Simulation summary

Sc4In (space group I4/m); r²SCAN; quadrupole coupling size (In): 85.9 MHz; highest NQR line (In): 14.3 MHz
NbMoB (space group Cmcm); r²SCAN; quadrupole coupling size (Mo): 0.923 MHz; highest NQR line (Mo): 0.276 MHz; field gradient Vzz (B): 0.29 ×10²¹ V/m²; field gradient's asymmetry (B): 0.60; quadrupole coupling size (B): 0.287 MHz; highest NQR line (B): 0.152 MHz
ZnRh₄Ni₂ (space group C2/m, monoclinic); r²SCAN; quadrupole coupling size (Zn): 2.85 MHz; highest NQR line (Zn): 0.829 MHz
MgCo2Al (space group P4/mmm); r²SCAN; quadrupole coupling size (Co): 24.1 MHz; highest NQR line (Co): 5.16 MHz; field gradient Vzz (Al): -0.43 ×10²¹ V/m²; field gradient's asymmetry (Al): 0.00; quadrupole coupling size (Al): 1.51 MHz; highest NQR line (Al): 0.454 MHz